First-principles data

Calculations on rock-salt InSe [Fm-3m] with r2SCAN yield a DOS within ~0.2 eV of E_F of 0.477 states/eV per atom and a mean carrier speed at the Fermi energy of 8.558 10⁵ m/s.
Calculations on CaLaTi2O6 [Fm-3m] with PBE yield a DOS within ~0.2 eV of E_F of 0.267 states/eV per atom.
With revTPSS, we obtain for α-TiO (remark: doubtful) a DOS within ~0.2 eV of E_F of 0.282 states/eV per atom.
With PBE, we obtain for ZrTiMo2Si4 [Pmm2] (+1% uniaxial strain along [001]) a DOS within ~0.2 eV of E_F of 0.592 states/eV per atom, an E_strain of 0.598 meV/atom and a uniaxial stress (tension positive) of 1.243 GPa.
With LAK, we obtain for V2O5 [I4/mmm] a DOS within ~0.2 eV of E_F of 0.222 states/eV per atom.
Calculations on SnGe3 [R3m] with PBEsol yield a DOS within ~0.2 eV of E_F of 0.069 states/eV per atom.
With r2SCAN, we obtain for Pd4Al3Pb [R3] a DOS within ~0.2 eV of E_F of 0.198 states/eV per atom.
Calculations on SiC [P6_3/mmc] with LDA yield a DOS within ~0.2 eV of E_F of 0.111 states/eV per atom and a ΔE relative to R3m of 775.5 meV/atom.
With r2SCAN, we obtain for RuB4 [Pnnm] a DOS within ~0.2 eV of E_F of 0.219 states/eV per atom.
With GFN1-xTB (tight binding), we obtain for Si2CGe [Pmn2_1] (+3.6% shear strain between [001] and [010]) a DOS within ~0.2 eV of E_F of 0.059 states/eV per atom, an E_strain of 6.053 meV/atom and a shear component of the stress tensor of 3.328 GPa.
With PBEsol, we obtain for FePtNi6 [P4/mmm] a DOS within ~0.2 eV of E_F of 1.268 states/eV per atom, a spin polarisation near the Fermi level of -66.27 % and a maximum spin magnetic moment on a single atom of 2.885 Bohr magnetons.
Calculations on a 2D slab of NbSe2 with SCAN yield a DOS within ~0.2 eV of E_F of 0.884 states/eV per atom.
With PBE, we obtain for CoPdPt [I4mm] a DOS within ~0.2 eV of E_F of 0.970 states/eV per atom, a mean carrier speed at the Fermi energy of 3.835 10⁵ m/s, a spin polarisation near the Fermi level of -63.57 % and a maximum spin magnetic moment on a single atom of 2.006 Bohr magnetons.
Calculations on ScNbH2 [Pmmm] (+0.8% uniaxial strain along [100]) with PBEsol yield a DOS within ~0.2 eV of E_F of 0.467 states/eV per atom, an E_strain of 0.526 meV/atom and a uniaxial stress (tension positive) of 1.552 GPa.
With PBE, we obtain for Pd5SiSn [R3m] (at 8 GPa) a DOS within ~0.2 eV of E_F of 0.352 states/eV per atom.
With PBE, we obtain for Ag2NiSn [Pmmn] (at 5 GPa) a DOS within ~0.2 eV of E_F of 0.455 states/eV per atom.
Calculations on NiSi2 [Fm-3m] (at 12 GPa) with PBEsol yield a DOS within ~0.2 eV of E_F of 0.286 states/eV per atom and a mean carrier speed at the Fermi energy of 6.250 10⁵ m/s.
Calculations on WZrS3Se [P3m1] (+1.2% biaxial strain in the (0001) plane) with r2SCAN+rVV10 (remark: doubtful) yield a DOS within ~0.2 eV of E_F of 0.216 states/eV per atom.
Calculations on IrPtAu2 [P-6m2] with LDA yield a DOS within ~0.2 eV of E_F of 1.263 states/eV per atom and a mean carrier speed at the Fermi energy of 3.056 10⁵ m/s.
Calculations on Ag2InSbO5 [P4mm] with r2SCAN yield a DOS within ~0.2 eV of E_F of 0.483 states/eV per atom.
Calculations on HgSbS2 [R-3m] with r2SCAN yield a DOS within ~0.2 eV of E_F of 0.480 states/eV per atom and a mean carrier speed at the Fermi energy of 6.380 10⁵ m/s.
Calculations on AgFeH4 [Cmmm] with rev-vdW-DF2 yield a DOS within ~0.2 eV of E_F of 0.518 states/eV per atom, a spin polarisation near the Fermi level of -71.30 % and a maximum spin magnetic moment on a single atom of 1.840 Bohr magnetons.
With WC, we obtain for TaW6Mo [P2/m] (+2% biaxial strain in the (001) plane) a DOS within ~0.2 eV of E_F of 0.426 states/eV per atom.
With PBEsol, we obtain for Sc4IrPtGa2 [R-3m] (+0.8% biaxial strain in the (0001) plane) a DOS within ~0.2 eV of E_F of 0.492 states/eV per atom, an E_strain of 1.333 meV/atom and a ⟨σ_∥⟩ (tension positive) of 1.747 GPa.